Relaxed structures from a DFT study of N on O's site near the interface of amorphous Al2O3 on amorphous InGa3Zn2O8

They can include metastable forms and reference structures, such as a clean host or a free molecule. Learned potentials proposed many of the starting structures, and made any amorphous part.

A periodic cell (Al52Ga30In10NO157Zn20, charge +3), relaxed in r2SCAN:
270
Lattice="11 0 0 0 11 0 0 0 25.3497" pbc="T T T"
Ga 8.518 3.94 0.027
O 0.392 9.985 0.2
Ga 5.378 5.069 0.28
In 2.534 3.882 0.442
O 7.905 9.072 0.468
Zn 3.691 0.811 0.819
Ga 9.678 9.159 0.815
O 6.321 6.618 1.006
Zn 8.119 1.076 1.132
O 9.101 5.415 1.051
O 3.761 5.496 1.134
Ga 3.226 7.247 1.077
O 5.878 3.286 1.163
In 0.056 6.246 1.179
O 1.519 7.877 1.295
O 9.155 2.785 1.363
Zn 0.164 2.931 1.646
O 0.441 1.026 1.69
O 3.023 2.388 1.833
Zn 1.441 10.028 1.854
O 9.153 10.622 2.035
O 9.957 7.889 2.245
O 3.21 10.546 2.222
O 6.656 0.758 2.345
O 0.808 4.619 2.363
Zn 8.462 6.583 2.528
O 4.312 7.893 2.451
Ga 5.976 2.436 2.783
Ga 5.83 6.893 2.813
Zn 9.104 3.717 3.032
Ga 10.342 0.484 3.175
In 7.354 9.976 3.176
O 7.268 7.934 3.303
Ga 4.005 9.457 3.393
Ga 2.896 2.082 3.644
O 0.479 10 3.658
Ga 10.772 8.249 3.836
O 7.404 2.975 3.881
O 5.934 5.466 3.922
O 10.037 2.091 4.009
O 9.093 5.384 4
O 4.709 2.219 4.095
Ga 1.3 5.034 4.114
O 1.016 6.947 4.053
O 5.504 9.995 4.316
O 1.766 3.179 4.571
O 8.708 10.907 4.701
O 2.862 0.673 4.958
Ga 8.04 1.637 5.038
O 3.25 8.826 5.016
O 2.893 5.495 5.148
In 7.548 4.734 5.247
Zn 1.762 10.091 5.166
O 9.865 8.191 5.405
Zn 4.738 5.69 5.453
Ga 4.727 1.085 5.633
Zn 10.685 2.991 5.632
Zn 2.207 7.274 5.621
O 0.319 4.864 5.791
Zn 10.057 6.302 5.855
Ga 5.117 9.04 5.928
O 6.567 1.194 6.174
O 8.746 2.907 6.238
O 5.345 7.289 6.298
O 5.879 4.297 6.451
In 9.044 9.774 6.478
In 2.313 4.007 6.596
O 7.018 9.263 6.781
O 0.817 10.399 6.843
O 3.674 2.266 6.879
O 8.429 5.942 6.873
O 4.671 10.554 6.944
Zn 2.012 0.963 6.976
Zn 7.023 7.271 7.242
O 0.81 2.539 7.276
O 1.382 7.479 7.355
N 6.075 3.91 7.76
Ga 6.418 10.746 7.795
O 3.338 5.202 7.948
In 7.691 2.414 8.015
O 8.372 0.256 8.08
Ga 0.694 8.998 8.062
O 9.853 8.896 8.251
Ga 4.248 1.885 8.57
O 6.506 5.118 8.608
Zn 2.616 6.826 8.695
O 5.965 1.357 8.817
Zn 8.509 5.382 8.803
O 3 0.485 8.851
Ga 10.919 2.845 8.883
O 3.992 8.177 8.85
O 9.209 3.525 9.1
Ga 4.694 4.731 9.085
O 7.449 7.538 9.177
Ga 3.855 9.904 9.348
O 10.734 1.142 9.636
O 5.775 9.989 9.605
O 1.145 3.967 9.738
Ga 9.094 8.119 9.733
Ga 9.206 0.114 9.778
O 1.183 9.354 9.827
O 3.998 3.154 9.854
Zn 1.401 0.254 10.034
In 5.646 7.843 10.161
O 9.555 6.396 10.269
O 4.662 5.954 10.459
O 8.008 1.243 10.616
O 1.862 6.739 10.637
Zn 6.2 0.583 10.704
Ga 2.442 3.211 10.866
O 9.316 9.586 10.887
In 0.183 5.395 11.091
O 3.374 9.697 11.172
O 2.079 1.495 11.387
Ga 1.937 8.518 11.476
In 9.062 2.582 11.738
Ga 3.342 6.092 11.688
O 10.847 3.52 12.031
Zn 7.95 6.341 12.002
O 6.297 7.472 12.055
O 5.115 1.139 12.157
O 2.937 4.378 12.21
O 8.142 4.475 12.152
Zn 3.552 0.122 12.465
Ga 9.806 9.265 12.741
O 10.147 0.903 12.757
Ga 0.918 1.293 12.847
O 3.251 7.503 12.815
O 0.526 8.402 12.752
O 8.6 7.889 13.069
O 0.47 5.671 13.156
O 1.905 10.836 13.447
Ga 6.135 1.812 13.494
Ga 6.827 8.451 13.532
O 5.962 3.648 13.647
O 7.986 2.093 13.662
Zn 4.109 4.048 13.696
Al 0.146 4.046 13.824
Al 7.793 4.053 13.849
O 6.644 10.236 13.811
O 1.291 2.653 13.95
Al 0.7 7.117 14.074
O 9.729 10.039 14.417
Ga 9.391 0.923 14.622
O 9.511 3.979 14.56
Al 3.701 7.485 14.595
O 7.497 5.616 14.727
O 4.218 5.716 14.855
O 5.82 7.647 14.966
O 3.414 9.243 15.029
O 2.075 6.794 15.107
Al 2.039 10.396 15.147
O 5.528 1.391 15.219
O 10.39 7.278 15.223
Al 6.5 10.901 15.418
O 3.291 3.425 15.468
Al 5.869 5.832 15.567
Al 8.837 6.476 15.639
O 0.84 4.278 15.691
Al 1.512 2.479 15.751
Al 2.514 5.145 15.761
Al 10.002 8.957 15.829
O 10.559 1.88 15.859
O 8.114 0.351 15.988
O 2.336 0.913 15.981
O 0.703 9.605 16.049
O 8.343 8.2 16.052
Al 4.793 2.745 16.197
Al 9.863 3.549 16.353
O 5.845 4.17 16.453
O 5.779 9.77 16.52
Al 6.675 8.207 16.702
Al 4.121 9.262 16.669
O 8.163 2.867 16.932
O 9.092 5.186 16.864
O 4.183 7.567 16.993
O 6.784 6.38 17.127
Al 7.409 4.444 17.298
Al 8.103 1.224 17.53
O 2.641 5.285 17.513
O 2.982 10.129 17.585
O 4.37 1.944 17.676
O 1.644 2.551 17.71
Al 1.205 9.557 17.79
Al 2.77 0.962 17.874
Al 3.012 6.924 18.126
O 10.424 3.447 18.183
O 1.535 7.882 18.228
O 10.366 9.087 18.259
O 6.652 0.609 18.351
Al 1.413 4.281 18.403
O 7.038 8.547 18.422
O 1.066 0.192 18.57
O 9.488 0.803 18.557
Al 0.063 1.784 18.555
O 0.327 5.634 18.821
Al 7.424 6.84 18.871
O 7.66 4.71 19.035
Al 9.616 4.986 19.002
Al 10.91 7.399 19.02
O 9.162 6.789 19.076
Al 5.212 1.523 19.199
Al 6.55 10.044 19.351
Al 9.599 10.224 19.431
O 3.505 0.854 19.679
O 3.668 6.742 19.734
O 4.964 9.28 19.763
O 2.263 4.112 20.029
O 6.153 6.407 20.03
O 6.025 2.885 20.127
O 0.699 1.887 20.246
O 8.078 9.985 20.305
Al 6.329 4.668 20.425
Al 1.236 0.124 20.474
O 5.803 0.425 20.636
O 2.332 9.667 20.639
O 0.303 7.49 20.747
Al 5.096 7.741 20.674
Al 4.008 10.436 20.736
O 9.878 4.635 20.765
Al 3.169 5.456 20.798
O 10.64 10.373 20.809
Al 1.629 2.947 21.244
Al 6.604 1.776 21.462
O 4.617 4.692 21.512
Al 0.263 5.746 21.501
Al 1.912 8.085 21.555
O 2.006 6.215 21.841
O 6.437 8.292 21.817
O 8.322 2.123 21.921
O 7.371 4.782 21.913
Al 8.923 3.862 22.028
O 3.817 7.996 21.973
Al 7.753 9.39 21.96
O 1.282 0.391 22.293
O 2.989 2.385 22.3
O 0.779 3.99 22.315
Al 10.851 10.169 22.585
O 4.153 10.765 22.604
Al 4.347 3.419 22.713
O 9.323 8.997 22.723
O 5.765 2.395 22.881
O 10.379 5.997 23.011
O 1.042 8.833 23.044
O 7.228 10.87 22.965
Al 2.757 0.764 23.099
Al 6.841 5.711 23.308
Al 8.526 1.119 23.427
Al 9.563 7.421 23.529
Al 4.401 7.823 23.592
Al 5.569 10.624 23.748
O 10.132 0.467 23.829
O 9.452 3.747 23.759
Al 0.172 4.295 23.907
O 5.292 6.317 23.918
O 7.884 6.974 23.957
O 5.564 8.949 24.399
O 4.281 3.659 24.493
O 6.871 4.391 24.564
O 3.022 7.969 24.703
O 2.292 0.658 24.771
O 7.69 1.873 24.78
Al 5.941 2.499 24.767
Al 1.219 8.462 24.785
O 5.202 0.846 24.975
O 0.665 2.771 25.01
O 1.162 5.291 25.006
O 10.482 7.761 25.001
Al 0.535 0.882 25.135
Al 6.856 7.894 25.138

A periodic cell (Al52Ga30In10NO157Zn20, charge +3), relaxed in r2SCAN:
270
Lattice="11 0 0 0 11 0 0 0 25.3497" pbc="T T T"
Ga 8.476 3.987 0.062
O 0.352 9.992 0.186
Ga 5.34 5.107 0.251
In 2.501 3.905 0.377
O 7.876 9.126 0.455
Zn 3.678 0.788 0.766
Ga 9.645 9.178 0.826
O 6.25 6.669 0.98
O 5.882 3.335 1.142
O 3.715 5.508 1.095
O 9.062 5.465 1.071
Ga 3.209 7.278 1.109
Zn 8.053 1.105 1.154
In 0.027 6.265 1.197
O 1.48 7.866 1.292
O 9.085 2.828 1.412
Zn 0.099 2.945 1.6
O 0.41 1.045 1.666
O 3.017 2.392 1.722
Zn 1.411 10.051 1.829
O 3.253 10.338 1.958
O 9.109 10.66 2.046
O 0.764 4.602 2.344
O 9.926 7.93 2.269
O 6.596 0.819 2.403
O 4.248 7.834 2.55
Zn 8.474 6.569 2.611
Ga 5.99 2.55 2.781
Ga 5.827 6.914 2.81
Zn 9.109 3.687 3.134
Ga 10.317 0.526 3.164
In 7.313 9.995 3.175
O 7.274 7.944 3.286
Ga 3.963 9.51 3.373
Ga 2.911 2.229 3.522
O 0.473 10.043 3.626
O 5.982 5.454 3.887
Ga 10.762 8.302 3.851
O 10.054 2.106 4.04
O 7.388 2.977 3.977
O 0.894 6.893 4.043
O 4.681 2.588 4.064
Ga 1.215 4.979 4.103
O 9.043 5.365 4.085
O 5.493 9.887 4.305
O 3.15 0.607 4.513
O 1.731 3.134 4.551
O 8.627 10.934 4.706
O 3.158 8.877 4.997
Ga 7.889 1.596 5.132
O 2.841 5.469 5.096
Zn 1.822 10.348 5.077
Zn 4.7 5.647 5.327
In 7.488 4.701 5.359
Ga 4.636 1.321 5.476
Zn 2.192 7.267 5.511
O 9.883 8.241 5.453
Zn 10.587 2.906 5.74
O 0.243 4.784 5.775
Zn 10.055 6.305 5.831
Ga 5.017 8.985 5.902
O 6.347 1.049 6.097
O 5.326 7.232 6.247
O 8.65 2.787 6.364
O 5.732 4.296 6.479
In 8.981 9.811 6.463
In 2.208 4.023 6.576
O 0.712 10.611 6.607
O 3.559 2.235 6.787
O 6.977 9.26 6.777
O 8.408 5.95 6.895
O 4.508 10.308 7.121
Zn 7.019 7.311 7.178
O 1.219 7.444 7.175
Zn 1.948 0.95 7.356
O 0.776 2.552 7.363
Ga 0.656 9.088 7.677
Ga 6.31 10.727 7.759
N 5.643 4.054 7.877
O 2.955 5.321 8.008
O 8.416 0.202 8.053
In 7.93 2.287 8.321
O 9.901 9.047 8.333
Ga 4.427 2.134 8.447
O 6.903 4.099 8.514
O 6.044 1.352 8.749
Zn 2.392 7.07 8.713
Zn 8.526 5.328 8.805
O 3.174 0.716 8.916
O 4.064 8.032 8.894
Ga 3.732 9.845 8.929
Ga 4.412 4.95 9.002
O 1.766 9.491 9.037
Ga 0.058 2.779 9.059
O 7.506 7.385 9.147
O 9.391 3.504 9.306
O 5.734 9.978 9.577
O 10.909 0.993 9.678
Ga 9.16 8.04 9.714
Ga 9.364 10.959 9.719
O 4.021 3.282 9.818
O 1.227 3.957 9.869
Zn 1.65 0.113 10.134
In 5.714 7.912 10.153
O 9.639 6.345 10.262
O 8.117 1.169 10.5
O 4.828 5.935 10.466
Zn 6.226 0.546 10.632
O 1.915 6.834 10.777
Ga 2.568 3.198 10.914
O 9.453 9.479 10.919
O 3.079 9.814 11.135
In 0.249 5.367 11.166
O 2.142 1.522 11.461
In 9.078 2.54 11.718
Ga 3.475 6.1 11.669
Ga 2.141 8.461 11.897
Zn 8.009 6.317 12.021
O 6.401 7.499 12.027
O 5.184 1.116 12.118
O 10.85 3.472 12.099
O 2.994 4.423 12.244
O 8.174 4.45 12.17
Zn 3.567 0.184 12.419
O 10.159 0.823 12.78
Ga 9.851 9.244 12.832
Ga 0.918 1.292 12.853
O 3.468 7.487 12.881
O 0.586 8.372 12.935
O 8.669 7.838 13.142
O 0.418 5.651 13.238
Ga 6.161 1.79 13.483
O 1.928 10.838 13.456
O 8.01 2.057 13.639
Ga 6.882 8.415 13.56
O 5.99 3.625 13.671
Zn 4.143 4.043 13.726
O 6.683 10.198 13.815
Al 0.137 4.005 13.873
Al 7.821 4.024 13.86
O 1.29 2.623 13.993
Al 0.662 7.059 14.218
O 9.752 9.997 14.518
O 9.508 3.926 14.611
Ga 9.415 0.878 14.65
O 7.524 5.591 14.745
Al 3.778 7.46 14.729
O 4.25 5.674 14.915
O 5.833 7.612 14.979
O 3.434 9.245 15.045
O 2.117 6.751 15.116
Al 2.056 10.389 15.141
O 5.532 1.357 15.2
O 10.408 7.241 15.403
Al 6.511 10.873 15.41
O 3.306 3.39 15.479
Al 5.906 5.781 15.58
O 0.855 4.253 15.728
Al 8.825 6.463 15.705
Al 1.517 2.448 15.78
Al 2.541 5.1 15.778
O 10.567 1.845 15.904
O 8.107 0.344 15.997
O 2.354 0.888 16.007
Al 10.019 8.944 15.995
O 8.325 8.186 16.073
O 0.758 9.58 16.057
Al 4.807 2.704 16.196
Al 9.851 3.51 16.389
O 5.862 4.125 16.467
O 5.789 9.752 16.522
Al 6.669 8.185 16.712
Al 4.128 9.283 16.686
O 9.075 5.149 16.909
O 4.136 7.566 16.941
O 8.162 2.836 16.972
O 6.771 6.356 17.14
Al 7.401 4.402 17.334
Al 8.09 1.194 17.546
O 2.646 5.266 17.528
O 3.012 10.125 17.638
O 4.38 1.921 17.681
O 1.649 2.53 17.725
Al 1.247 9.558 17.784
Al 2.779 0.959 17.893
Al 2.993 6.914 18.116
O 10.318 9.079 18.142
O 10.431 3.427 18.201
O 1.522 7.883 18.232
O 6.64 0.583 18.356
Al 1.385 4.269 18.39
O 7.009 8.521 18.435
O 1.057 0.171 18.57
O 9.483 0.782 18.556
Al 0.057 1.761 18.552
O 0.302 5.633 18.766
Al 7.403 6.819 18.89
Al 9.601 4.984 18.991
Al 10.898 7.379 18.993
O 7.643 4.709 19.059
O 9.145 6.794 19.07
Al 5.211 1.509 19.209
Al 6.534 10.025 19.36
Al 9.588 10.197 19.401
O 3.497 0.859 19.692
O 3.643 6.746 19.726
O 4.939 9.275 19.753
O 2.211 4.119 20.029
O 6.121 6.396 20.036
O 6.023 2.87 20.127
O 0.679 1.867 20.245
O 8.076 9.975 20.289
Al 6.298 4.657 20.437
Al 1.221 0.107 20.468
O 5.799 0.409 20.639
O 2.321 9.658 20.632
O 0.294 7.48 20.717
Al 5.077 7.74 20.674
Al 3.993 10.43 20.736
O 9.864 4.646 20.756
Al 3.14 5.454 20.785
O 10.637 10.322 20.775
Al 1.587 2.949 21.243
Al 6.605 1.762 21.466
O 4.588 4.675 21.482
Al 0.239 5.751 21.503
Al 1.895 8.081 21.55
O 1.985 6.212 21.841
O 6.428 8.307 21.79
O 8.316 2.14 21.923
O 7.349 4.798 21.911
Al 7.741 9.402 21.949
Al 8.903 3.885 22.033
O 3.797 7.999 21.971
O 1.253 0.374 22.277
O 2.955 2.388 22.288
O 0.734 3.988 22.317
Al 10.829 10.157 22.571
O 4.131 10.773 22.594
Al 4.326 3.411 22.692
O 9.303 9.004 22.715
O 5.753 2.403 22.866
O 7.214 10.892 22.944
O 10.336 6.011 22.996
O 1.016 8.818 23.039
Al 2.726 0.764 23.078
Al 6.819 5.734 23.301
Al 8.513 1.137 23.432
Al 9.534 7.434 23.535
Al 4.365 7.83 23.599
Al 5.553 10.638 23.731
O 10.114 0.473 23.806
O 9.403 3.776 23.779
Al 0.123 4.3 23.907
O 5.253 6.315 23.881
O 7.851 7.002 23.957
O 5.544 8.962 24.375
O 4.265 3.666 24.467
O 6.848 4.419 24.554
O 2.254 0.671 24.741
O 2.998 7.979 24.716
O 7.673 1.885 24.786
Al 5.928 2.524 24.753
Al 1.191 8.458 24.79
O 5.204 0.864 24.954
O 0.619 2.778 24.986
O 1.104 5.304 24.997
O 10.444 7.77 25.009
Al 0.504 0.887 25.112
Al 6.836 7.931 25.141

A periodic cell (Al52Ga30In10NO157Zn20, charge +2, net moment 1 μB), relaxed in r2SCAN:
270
Lattice="11 0 0 0 11 0 0 0 25.3497" pbc="T T T"
Ga 8.422 3.803 0.162
O 7.847 9.36 0.281
O 0.373 9.88 0.306
In 2.567 3.841 0.381
Zn 7.279 0.267 0.552
Zn 3.684 0.621 0.705
O 5.61 7.136 0.719
Ga 9.627 9.101 0.905
Ga 5.684 5.214 0.95
O 8.997 5.386 1.066
Ga 3.529 7.294 1.063
O 5.869 3.18 1.205
In 0.01 6.166 1.175
O 1.591 7.67 1.241
O 3.766 5.332 1.346
O 9.096 2.716 1.519
Zn 0.03 2.871 1.633
O 0.487 0.995 1.744
O 3.095 2.282 1.7
O 3.42 10.05 1.798
Zn 1.561 9.636 1.899
O 6.334 0.395 2.246
O 9.099 10.466 2.185
O 0.825 4.488 2.314
O 9.921 7.756 2.278
Zn 8.364 6.353 2.64
Ga 6.094 2.145 2.67
O 6.047 5.43 2.846
O 4.027 7.721 2.872
Ga 10.413 0.352 3.094
O 7.326 7.911 3.089
Zn 8.838 3.526 3.171
Zn 4.313 4.6 3.245
In 7.389 9.949 3.387
Ga 2.876 1.974 3.477
Ga 5.721 7.188 3.469
Ga 3.991 9.838 3.529
O 0.503 9.817 3.602
O 4.675 2.679 3.875
Ga 10.714 8.109 3.905
O 7.311 2.533 4.022
O 0.964 6.753 3.991
Ga 1.222 4.854 4.066
O 8.985 5.15 4.094
O 3.003 0.337 4.192
O 10.004 1.772 4.236
Zn 2.782 7.208 4.381
O 5.579 9.719 4.426
O 1.756 2.948 4.541
O 3.144 5.242 4.679
O 8.561 10.631 5.013
O 3.166 8.903 5.14
Zn 1.748 10.274 5.148
Ga 8.304 1.459 5.23
O 5.446 7.183 5.327
Ga 5.541 2.611 5.57
O 9.993 8.025 5.563
Zn 10.801 2.8 5.731
O 0.501 4.676 5.801
O 6.078 4.338 5.929
In 8.078 4.79 5.899
Zn 4.701 5.693 6.14
Ga 4.93 8.857 6.082
O 6.664 1.287 6.241
Zn 10.766 6.379 6.438
O 8.886 2.808 6.473
In 2.391 3.847 6.5
O 0.59 10.294 6.632
O 4.043 2.526 6.714
In 8.927 9.414 6.685
O 4.612 10.491 7.053
O 6.892 9.074 7.216
O 9.104 5.867 7.264
O 0.931 2.502 7.416
O 1.3 7.078 7.408
Ga 6.407 10.876 7.512
O 3.588 5.197 7.649
Zn 1.371 0.632 7.692
Ga 0.796 8.775 7.722
O 4.338 8.023 7.86
O 8.496 0.182 8.094
Ga 4.3 1.803 8.376
In 7.898 2.318 8.412
O 10.061 8.93 8.426
N 6.673 4.162 8.736
Zn 2.803 6.918 8.701
Ga 3.821 9.81 8.654
O 2.98 0.648 8.806
O 6.006 1.246 8.787
O 2.037 9.311 8.938
Ga 4.839 4.685 8.97
Zn 9.246 5.265 9.06
In 6.069 7.904 9.112
Ga 0.27 2.766 9.172
O 7.285 5.223 9.249
O 9.546 3.323 9.419
O 0.109 0.879 9.547
O 4.159 3.131 9.667
O 5.386 9.802 9.739
Ga 9.423 0.013 9.773
O 1.485 3.989 9.816
O 4.753 6.266 9.903
Ga 9.53 8.063 9.965
O 7.793 7.608 10.091
O 10.26 6.421 10.223
Zn 1.747 10.966 10.296
O 8.125 1.166 10.532
Zn 6.186 0.377 10.637
O 2.268 6.917 10.737
Ga 2.834 3.26 10.919
O 9.804 9.614 11.005
In 0.759 5.459 11.254
O 2.904 9.843 11.311
O 2.219 1.637 11.462
In 9.092 2.681 11.706
Zn 7.669 6.345 11.673
Ga 4.181 6.421 11.72
O 10.906 3.638 12.043
O 3.409 4.64 12.024
Ga 2.132 8.369 11.981
O 5.174 1.139 12.091
O 8.117 4.537 12.114
O 5.896 7.04 12.241
Zn 3.594 0.167 12.535
O 10.183 1.083 12.796
Ga 0.97 1.433 12.848
O 8.393 7.885 12.923
Ga 9.757 9.138 12.87
O 0.528 8.321 12.971
O 3.393 7.517 13.057
O 0.699 5.663 13.332
Ga 6.107 1.934 13.431
Ga 6.62 8.286 13.475
O 1.898 10.979 13.525
O 7.957 2.166 13.598
O 5.932 3.749 13.661
O 6.49 10.09 13.738
Al 0.128 4.08 13.849
Zn 4.055 4.179 13.763
Al 7.78 4.152 13.817
O 1.335 2.769 13.991
Al 0.693 7.095 14.302
O 9.692 10.055 14.453
Ga 9.381 0.973 14.586
O 9.493 4.047 14.565
O 7.465 5.657 14.772
Al 3.718 7.541 14.881
O 4.165 5.735 15.018
O 5.476 1.402 15.127
O 5.747 7.642 15.063
O 3.388 9.345 15.122
Al 2.011 10.48 15.187
O 2.061 6.867 15.335
O 10.305 7.311 15.319
Al 6.437 10.876 15.294
O 3.271 3.456 15.502
Al 5.85 5.819 15.618
Al 8.746 6.53 15.726
O 10.532 1.93 15.845
Al 1.486 2.531 15.792
O 0.808 4.309 15.813
O 8.03 0.411 15.891
Al 2.505 5.166 15.852
O 2.31 0.979 16.042
Al 9.953 9.02 15.959
O 8.273 8.257 16.095
O 0.683 9.665 16.06
Al 4.778 2.739 16.178
Al 9.827 3.593 16.362
O 5.826 4.159 16.476
O 5.757 9.833 16.516
Al 6.609 8.248 16.732
Al 4.097 9.394 16.764
O 8.134 2.895 16.944
O 9.022 5.21 16.913
O 4.092 7.67 17.005
O 6.721 6.407 17.164
Al 7.355 4.445 17.353
Al 8.026 1.235 17.47
O 2.633 5.315 17.596
O 4.366 1.981 17.676
O 2.936 10.228 17.666
O 1.605 2.598 17.757
Al 1.184 9.639 17.794
Al 2.744 1.059 17.919
Al 2.931 6.987 18.146
O 10.268 9.139 18.131
O 10.387 3.496 18.183
O 6.605 0.64 18.333
O 1.48 7.977 18.258
Al 1.282 4.353 18.363
O 9.434 0.842 18.478
Al 10.994 1.835 18.542
O 6.924 8.568 18.461
O 0.971 0.242 18.59
O 0.213 5.747 18.61
Al 9.548 5.077 18.947
Al 7.336 6.869 18.922
Al 10.835 7.456 18.975
O 7.592 4.801 19.074
O 9.081 6.884 19.084
Al 5.214 1.583 19.215
Al 6.472 10.092 19.383
Al 9.55 10.279 19.356
O 3.475 0.963 19.685
O 4.822 9.372 19.661
O 3.569 6.811 19.765
O 6.06 2.93 20.128
O 2.021 4.246 20.057
O 6.074 6.471 20.109
O 8.055 10.085 20.233
O 0.569 1.923 20.255
Al 1.088 0.174 20.482
Al 6.258 4.721 20.509
O 5.809 0.481 20.633
Al 5.009 7.851 20.643
O 2.201 9.755 20.602
O 9.883 4.71 20.673
O 0.268 7.514 20.701
Al 3.875 10.492 20.673
Al 3.058 5.508 20.813
O 10.536 10.356 20.791
Al 1.45 3.034 21.232
O 4.486 4.619 21.395
Al 6.679 1.832 21.46
Al 0.151 5.827 21.534
Al 1.835 8.151 21.53
O 6.338 8.605 21.66
O 8.365 2.319 21.945
O 1.909 6.258 21.914
O 3.695 8.187 21.9
Al 7.733 9.558 21.895
O 7.306 4.864 22.021
Al 8.98 4.168 22.116
O 1.126 0.417 22.292
O 2.813 2.45 22.265
O 0.562 3.997 22.366
O 4.033 10.924 22.491
Al 10.752 10.169 22.598
Al 4.255 3.399 22.652
O 9.223 9.041 22.729
O 5.733 2.442 22.844
O 9.917 6.002 22.811
O 7.245 0.073 22.88
Al 2.609 0.822 23.047
O 0.959 8.834 23.058
Al 8.588 1.355 23.45
Al 6.701 5.761 23.425
O 5.122 6.369 23.46
Al 9.367 7.458 23.549
Al 4.316 7.883 23.49
Al 5.506 10.765 23.489
O 10.08 0.459 23.905
O 9.394 3.681 23.893
Al 0.149 3.969 24.032
O 7.695 7.102 24.06
O 5.465 9.128 24.18
O 4.165 3.481 24.429
O 2.253 0.544 24.721
Al 5.819 2.602 24.743
O 3.014 7.946 24.686
O 7.619 1.94 24.835
O 6.751 4.554 24.798
Al 1.2 8.372 24.79
O 5.303 0.811 24.935
O 1.051 5.152 24.978
O 10.39 7.711 24.991
O 0.667 2.596 25.05
Al 6.664 8.166 25.067
Al 0.525 0.732 25.221
